DFT results

At the DFT-HSE06 level, Pt on Ga's site in beta-Ga2O3 (C2/m) (charge 0, spin 1/2, on the Ga site with 6 O at a mean 2.00 Å, about C1 symmetry, nucleus: Ga with 6 O at 1.94 to 2.06 Å, 3.1 Å from the atom with the most spin) (remark: the isotropic part lacks core polarization) shows an isotropic ⁶⁹Ga hyperfine coupling a of -15.1 MHz and an axial ⁶⁹Ga hyperfine coupling b (A∥ = a + 2b) of 0.45 MHz.
At the DD-PBE0 on HSE06 geometries level, the Mn_{Ga}–Cd_{Ga} pair in wurtzite GaN (charge -1, spin 2, about Cs symmetry, nucleus: Ga with 4 N at 1.90 to 1.96 Å, 3.2 Å from the atom with the most spin, mean of 2 alike) (remark: the isotropic part lacks core polarization) shows an isotropic ⁶⁹Ga hyperfine coupling a of 25.1 MHz and an axial ⁶⁹Ga hyperfine coupling b (A∥ = a + 2b) of 1.62 MHz.
At the DD-PBE0 on HSE06 geometries level, the Te_{As}–Ga_{As} pair in ZB GaAs (charge 0, spin 1/2, about Cs symmetry, nucleus: Ga with 1 Ga at 2.39 Å, 2 As at 2.44 Å and 1 Te at 2.77 Å, 2.39 Å from the atom with the most spin) (remark: the isotropic part lacks core polarization) shows an isotropic ⁶⁹Ga hyperfine coupling a of 200 MHz and an axial ⁶⁹Ga hyperfine coupling b (A∥ = a + 2b) of 11.4 MHz.
At the r2SCAN on HSE06 geometries level, Tc on Ga's site in zinc-blende GaP (F-43m) (charge -1, spin 1/2, about C3v symmetry, nucleus: Ga with 4 P at 2.34 to 2.36 Å, 3.79 Å from the atom with the most spin, mean of 3 alike) (remark: rough, as it's sensitive to the k-mesh; the isotropic part lacks core polarization; in a test radical the isotropic part was over 25% off the all-electron value) shows an isotropic ⁶⁹Ga hyperfine coupling a of -35.3 MHz and an axial ⁶⁹Ga hyperfine coupling b (A∥ = a + 2b) of -2.07 MHz.